Computed values

r²SCAN gives heavily doped GaSb (F-43m) with 3.12% substitution of Ga by In ([In] = 5.5×10²⁰ cm⁻³) (periodically arranged neutral dopants, cell fixed to the undoped r2SCAN+rVV10 one) a mean lattice strain Δa/a on cell relaxation of 0.215 % and a lattice strain Δa/a0 normalised by the number of dopant atoms per unit volume of 3.91 Å3.
r²SCAN gives Y diffusion via vacancies in hexagonal MoC [P-6m2] (Mo-site substitutional–vacancy pair, vacancy also on the Mo site) a QTAIM charge of Y in the ground-state configuration of 1.68 e, a m_Y, lowest-energy state of 0 μB, a defect-induced volume change upon relaxation, lowest-energy state of 6.7 Å3, a shortest Y-C distance in the lowest-energy state of 2.31 Å and a shortest Y-Mo distance in the lowest-energy state of 2.99 Å.
r²SCAN predicts that an O atom (neighbours In at 2.10 Å (which has 4 O), Zn at 2.13 Å (5 O), In at 2.27 Å (6 O), In at 2.29 Å (4 O); 3.31 Å from the defect) at an O vacancy with one H 3.5 Å away (charge 0; as H on metal; the missing O was bonded to 2 In, 1 Ga and 1 Zn; the metals nearest to the vacant site are Zn at 1.9 Å, In at 1.9 Å, Zn at 2.7 Å, In at 2.7 Å and In at 3.5 Å) in amorphous oxide with a metal composition of In:Ga:Zn = 4:1:1 (remark: a learned potential made the glass; it may ionize in a larger cell; this form is never the stable one in HSE06) has an integrated s spin density within the atom's PAW sphere of 0.007 electrons and a p-orbital spin population in the atom's PAW sphere of 0.049 electrons.
harmonic transition-state theory on r2SCAN+rVV10//rev-vdW-DF2 gives the reaction N2H4* → 2 NH2* on Ru(0001) precovered with 1.3 dmpd per nm² (1.59 nm² cell, dmpd: 2,4-dimethylpentadienyl) (remark: the same calculation in rev-vdW-DF2 missed its lab check on clean surfaces' barriers; any barrier to entering the layer is left out) a log10 γ (reaction probability per gas-phase collision with the surface, no blocking by the layer, 300 °C) of 0.0.
HSE predicts that a missing Ge atom close to the SiO2/Ge(001) heterointerface (depth 3.4 Å in Ge (interface 1), site coordinated by 4 Ge) (remark: one site in one model; one charge is only metastable; a nearby site is lower; a lower state of another sort isn't counted; not converged with the cell's size; this method missed its lab check; includes rebonding) has a vertical (Franck–Condon) transition level from charge state 0 to -1, above EV of Ge of 0.47 eV, a reorganization energy in the final charge state, q = 0 → -1 of 0.54 eV, a vertical (Franck–Condon) transition level from charge state -1 to 0, above EV of Ge of -0.09 eV, a reorganization energy in the final charge state, q = -1 → 0 of 0.02 eV and an offset ΔQ of the potential energy minima in the configuration coordinate diagram, 0/-1 of 14.3 amu^½ Å.
r2SCAN with semicore states gives an In atom (bonded to 6 O at 2.07 to 2.63 Å) in amorphous indium zinc oxide with an atomic In:Zn ratio of 5:1 (pristine structure from quench run 4) (remark: such values missed their lab check, which had only other elements; a learned potential made the glass) a ¹¹⁵In C_Q of -349 MHz.
r²SCAN predicts that O_i point defect near the interface of a-Al2O3 on a-InGaZn4O7 (depth 0.1 Å from interface 1 into amorphous Al2O3, bonded to 2 O (charge +2), to 2 Al + 3 Zn (charge -2), EF at VBM(a-InGaZn4O7), relative to gas-phase O2 molecules) (remark: one site in one model; not converged with the cell's size; its depth differs with its charge; not checked against measurements) has an E_f (q = +2) of 0.89 eV.
PBEsol ΔSCF on r2SCAN+rVV10 geometries gives a Cl atom (bonded to W; accepting an H bond from O) of intact adsorbed WOCl4 on hydroxyl-terminated α-Al2O3(0001) at a bridging OH coverage of 15.3 nm⁻² (coverage 0.73 × 10¹⁴ cm⁻²) (remark: not checked against measurements; a bond of the surface opens) a chemical shift ΔEb of the chlorine 2p3/2 binding energy relative to chlorine bonded to tungsten in WOCl4 vapour of -3.51 eV.
r2SCAN+rVV10 gives Si dangling bond with two N and one O back bonds near the Si(001)/Si4O5N2 interface (4.1 Å into the amorphous Si4O5N2 from interface 1, total charge 0, reaction: Si-H + HCl → Si-Cl + H2) (remark: one path at one site in one model; not checked against measurements) a ΔE‡ (forward) of 0.64 eV, an ETS − EFS of 0.64 eV and an energy of the final state relative to the initial state of -0.01 eV.
optB88-vdW on rev-vdW-DF2 geometries predicts that an ordered monolayer of the aminosilane C10H17NSi (O-H* + R-SiMe2(NMe2) → O-SiMe2R* + HNMe2, R = phenyl) on hydroxylated wurtzite ZnO(0001), with 5.6 bridging OH per nm² (2.22 × 10¹⁴ molecules/cm², 2 per cell) (remark: this kind of calculation missed its lab check; the polar slab has an unscreened field; such changes were mostly too negative) has a change in work function after coating, taken as the vacuum-level step with band bending neglected of 0.68 eV.
r2SCAN+rVV10 with HSE06 band edges gives Pd replacing Ge (PdGe) in cristobalite-like GeSe2 [I-42d] (remark: less sure for a partly filled d or f shell; a charge may not be stable) an ε(-2/-3) − Ev of 2.19 eV and an Ec − ε(-2/-3) of 0.18 eV.
r2SCAN on r2SCAN+rVV10 geometries predicts that a C atom (in C6H5CoO; bonded to O and Co, and to 3 Ti of the surface) of the adsorbed product of the step CoCp(CO)2 → Co(C5H5)(CO)* + CO* on bare (0001)-oriented titanium surface (coverage 0.84 × 10¹⁴ cm⁻²) (remark: the product may have lower forms) has a ground-state q_Bader(C) of -0.55 e, a Bader charge on core-ionised C, counting the hole's positive charge of -0.86 e and a screening electrons gained by the adsorbate with the core hole (Bader count, which overstates charge transfer) of 0.90.
HISS + transition-state theory with r2SCAN prefactors predicts that interstitial hydrogen in amorphous indium silicon zinc oxide (In:Si:Zn = 3:1:2) (145-atom supercell, sample 4) (remark: a learned potential made the glass; the activation energy is too high, to judge by measurements on In-Ga-Zn oxides) has a log₁₀(D / cm² s⁻¹) in charge state +1 at 100 °C of -15.6, a log₁₀(D / cm² s⁻¹) in charge state +1 at 200 °C of -12.7, a log₁₀(D / cm² s⁻¹) in charge state +1 at 300 °C of -10.9 and a log₁₀(D / cm² s⁻¹) in charge state +1 at 400 °C of -9.6.
LDA gives a GaSe-supported SnSSe layer (S-Sn-Se bottom to top) in AbbA CaB registry (sites labeled bottom to top, uppercase for anions and lowercase for cations, strained to the same lattice parameter) (remark: not checked against measurements) a stacking energy relative to AbbA BcA of 13.15 meV per unit cell, a spacing of the atomic planes bounding the van der Waals gap of 2.937 Å, a ΔV (top vacuum − bottom vacuum) of 224.1 mV, an ω_shear (rigid layers) of 15.8 cm⁻¹ and an interlayer breathing mode of rigid layers of 26.7 cm⁻¹.
RPBE//rev-vdW-DF2 predicts that the reaction Hf(MeCp)2(NH)* → Hf(MeCp)(NH)* + (MeCp)* on Hf/N-terminated HfN(100) (remark: this method puts whole depositions too far uphill; an adsorbate's ring lies on the surface, and has nearly left its metal) has a reaction energy E_rxn, non-interacting separate adsorbates of -0.46 eV.
r2SCAN with semicore states predicts that an In atom (bonded to 5 O at 2.03 to 2.24 Å) in amorphous indium zinc oxide with an atomic In:Zn ratio of 2:1 (pristine structure from quench run 6) (remark: such values missed their lab check, which had only other elements; a learned potential made the glass) has a ¹¹⁵In C_Q of -291 MHz.
harmonic transition-state theory on RPBE//rev-vdW-DF2 predicts that the reaction Ni(CO)4* + O* → Ni(CO)3* + CO2* on the Ni(111) surface (remark: the barrier may be far too high, as the path may not begin at the reactant's lowest pose; the path's real top is probably higher; only an estimate, as no saddle converged) has a log₁₀(k_−1/s⁻¹), reverse step, per site with θ = 1 for each reacting adsorbate, T = 300 °C of 0.2.
r2SCAN+rVV10 gives the band of the C-C stretch of CH3 bonded to C (mixed with the rock of CH3 bonded to C; N-C stretch of CH2 bonded to C and N; the lower in wavenumber of 2 such; 3 modes per cell) at the reacting site after the step Ge-H* + Hf(NEtMe)4 → Ge-Hf(NEtMe)3* + HNEtMe on H/Ge(100)-(2×1) at 1 ML coverage (one H on each dimerized Ge) (1.3 nm² per periodic cell) (remark: not checked against measurements; the product may have lower forms) an out-of-plane IR intensity per cell of 9.1 km/mol.
rev-vdW-DF2 gives NH3 on I/Mo(321) at an I precoverage of 6.3 atoms/nm² (slab cell with a surface area of 1.11 nm²) a net atoms-in-molecules (AIM) charge of the adsorbate of 0.06 e, an adsorption-induced work function shift Δφ of -0.30 eV and a highest adsorbate normal-mode frequency (harmonic approximation) of 3404 cm⁻¹.
r2SCAN+rVV10 gives the removal of one surface atom as RhO2(g) on bare Rh(111) following oxygen adsorption, 4.0 × 10¹⁴ cm⁻² O added (0.75 nm² slab cell) (remark: not checked against measurements; an upper bound; its electronic state is in doubt; r2SCAN+rVV10's magnetism here may be an artefact) an energy of removal at the most favourable site found, using surface ligands where any are needed of 7.89 eV.
r2SCAN on HSE06 geometries gives Fe replacing Hf (FeHf) in hafnon (HfSiO4) (charge -1, spin 5/2, about D2d symmetry, nucleus: Hf with 8 O at 2.06 to 2.28 Å, 3.56 Å from the atom with the most spin, mean of 4 alike) (remark: hardly checked against measurements for such a metal; the isotropic part lacks core polarization) an isotropic hyperfine coupling constant of ¹⁷⁷Hf of -0.93 MHz and a ¹⁷⁷Hf anisotropic hyperfine parameter b (A∥ = a + 2b) of 0.09 MHz.
harmonic transition-state theory on rev-vdW-DF2 predicts that the reaction IrCl(CO)3* → IrCl(CO)2* + CO* on Si-terminated IrSi(011) (axes b < a < c) precovered with 7.6 Cl per nm² (1.57 nm² cell) (remark: this method missed its lab check on clean surfaces' barriers; a bond is so stretched that an adsorbate may be little more than its pieces; the layer rearranges into a higher form than its reference, and a lower one may exist; an adsorbed state may be short-lived; it may split as it lands; may be too fast, as any rise to the separated fragments isn't counted) has a log10 of the rate constant of the forward reaction in s⁻¹ at 200 °C of 7.8, a log10 of the rate constant of the forward reaction in s⁻¹ at 300 °C of 8.6 and a log10 of the rate constant of the forward reaction in s⁻¹ at 400 °C of 9.2.
G0W0@r2SCAN + r2SCAN+rVV10 relaxation energies predicts that Pt at an interstitial site (Pt_i) in rhombohedral Bi2Se3 (remark: a lower state may be missing; spin-orbit coupling matters here, and is left out; less sure for a partly filled d or f shell; a charge may not be stable; not converged with the cell's size; not checked against measurements) has an ε(+4/+3) − Ev of 0.06 eV and an ε(+3/+2) − Ev of 0.15 eV.
r²SCAN predicts that cleavage along the (001) plane of tetragonal TiO2 [I41/amd] (anatase structure, cleaved between atomic planes 1.58 Å apart, O-terminated on both faces) (remark: on a k-mesh that may miss the band edges) has a theoretical bandgap at a rigid opening displacement of 0.15 Å of 2.43 eV, a theoretical bandgap at a rigid opening displacement of 0.3 Å of 2.28 eV, a theoretical bandgap at a rigid opening displacement of 0.36 Å of 2.24 eV, a theoretical bandgap at a rigid opening displacement of 0.45 Å of 2.17 eV, a theoretical bandgap at a rigid opening displacement of 0.6 Å of 2.09 eV and a theoretical bandgap at a rigid opening displacement of 0.8 Å of 2.02 eV.